With DFT-PBEsol, we obtain for the band of the rock of CH3 bonded to Si (mixed with the antisymmetric Si-C stretch of CH3 bonded to Si; motion of the slab's own bonds; the 2nd highest in wavenumber of 3 such; 6 modes per cell) at the reacting site after the step O-H* + SiMe3(NMe2) → O-SiMe3* + HNMe2 on (101) surface of low cristobalite (SiO2) carrying 2.4 Me3SiO and 2.4 OH groups per nm² (1.6 nm² cell) (remark: not checked against measurements; one of several forms of this termination; the product may have lower forms; less sure, as it couples to atoms that were held; rough, from few k-points) an infrared intensity per cell, sum of the two in-plane polarizations of 500 km/mol.